First-principles data

Crystal, System, Functional, Remark, Result
gaseous GeH(NH2)3, name: triaminogermane, G0W0@ωB97X-D3(BJ)//ωB97X-D3(BJ), not checked against measurements, "EB of occupied level 10 (numbered from the HOMO, degenerate levels grouped) 26.1 eV; EB of occupied level 11 (numbered from the HOMO, degenerate levels grouped) 26.9 eV"
gaseous SeCl(OMe), name: chloro(methoxo)selenium, G0W0@ωB97X-D3(BJ)//ωB97X-D3(BJ), not checked against measurements, "EB of occupied level 10 (numbered from the HOMO, degenerate levels grouped) 21.1 eV; EB of occupied level 11 (numbered from the HOMO, degenerate levels grouped) 23.3 eV; EB of occupied level 12 (numbered from the HOMO, degenerate levels grouped) 26.0 eV; EB of occupied level 13 (numbered from the HOMO, degenerate levels grouped) 32.0 eV"